Within r²SCAN+rVV10, polar orthorhombic (Pca21) HfO2 with Ba on 3.12% of the cation sites and compensating vacancies on 1.56% of the O sites ((111) film at +1% biaxial strain, one quasi-random Hf31BaO63 cell) is found to have a cell volume per cation of 33.80 Å3, a mean polar shift of the anions from ideal fluorite positions of 0.280 Å and a half the trace of the in-plane stress tensor (tensile positive) of 3.4 GPa.